We ran HSE06 on r²SCAN geometries on an In atom (bonded to 5 O; 3.63 Å from the defect) at interstitial H (charge -1; as H on metal; nearest metals In at 1.8 Å, In at 2.0 Å, Ga at 2.7 Å, In at 3.5 Å and In at 3.6 Å) in amorphous indium-gallium oxide (2:1 In:Ga) (remark: such values missed their lab check, which had only other elements; a learned potential made the glass; usually not the lowest form at this charge; includes a lasting rearrangement of the glass; the sign means little, as η is near 1) and found that its ¹¹⁵In nuclear quadrupole coupling constant (C_Q) is 281 MHz.

When an In atom (bonded to 6 O at 2.04 to 2.61 Å) in a-InGaZnO (In:Ga:Zn = 1:4:1) (no defects, quench #6) is calculated with r2SCAN (remark: such values missed their lab check, which had only other elements; a learned potential made the glass), the ¹¹⁵In nuclear quadrupole coupling constant (C_Q) is 239 MHz and the ηQ is 0.80.